First-principles data

## a single Ta adatom on Mo(110)
r2SCAN+rVV10 results
nearest-neighbor Mo distance at the saddle point of the minimum-barrier hop: 2.42 Å
Δz from the clean surface's topmost atom, at the saddle point of the hop with the lowest activation energy: 1.91 Å
q_Bader(TS), lowest-barrier hop: 0.26 e
abs(ms) of the adatom from Hirshfeld partitioning, saddle point of the lowest-barrier hop: 0.00 Bohr magnetons